Computed values

Task: estimate the AM05 result for NbCoGe in P4/nmm (remark: doubtful: it includes the strain energy of another functional's geometry).
Answer: energy of formation -0.52 eV per atom

Q: What does LDA give for ordered TaGa0.5Al0.5 in C2?
A: The density of states within about 0.4 eV of the Fermi level is 0.452 states/eV per atom.